Computed values

RPBE gives lanthanum solute at the Σ5 (210)[001] coincidence-site-lattice symmetric tilt boundary in bcc molybdenum (1 solute atom per 0.89 nm²) (remark: only its sign in r2SCAN was checked against measurements) a Rice-Wang change in cleavage work per impurity atom (negative when embrittling), impurity at its minimum-energy site on either cleaved surface of -3.15 eV.
r2SCAN gives N impurity at the Σ5 (210)[001] symmetric tilt grain boundary in face-centered cubic Ag (1 solute atom per 0.75 nm²) (remark: only its sign was checked against measurements) a Rice-Wang change in cleavage work per impurity atom (negative when embrittling), impurity at its minimum-energy site on either cleaved surface of -0.11 eV and a change in work of separation per unit area (solute at its most stable site on either fracture surface) of -0.02 J/m².
r2SCAN gives Pd at the coincidence boundary between Cu (111) and 3C-SiC (-1-1-1) terminated by C (0.72 nm² of interface per solute atom, surface cell ratio 13:9, relative rotation 13.9°, residual SiC strain -1.4% / -1.4%) (remark: this method missed its lab check; an idealized interface, with no sites tried inside the SiC) a change in ideal work of separation per segregant atom, Rice-Wang thermodynamic model, segregant on the Cu fracture surface (negative if embrittling) of -0.20 eV and a change in work of separation per unit area (solute on the Cu fracture surface) of -0.04 J/m².
RPBE gives Cu substituting for Al at the coincidence interface of NiAl(110) with Ru(0001) (one solute atom per 0.93 nm², matched at 8:15 surface cells, rotated by 30°, Ru strained by -0.2% and -2.2%) (remark: the same calculation in r2SCAN missed its lab check; an idealized interface, with no sites tried inside the Ru; the conductor would break within itself first) a solute-induced change in the work of separation per solute atom in the Rice-Wang model, solute on the NiAl side after fracture (negative = embrittling) of 0.21 eV.